Calculations on MnZnP2O7 (C2) with DFT-r2SCAN yield an effective mass of electrons of 0.44 m0.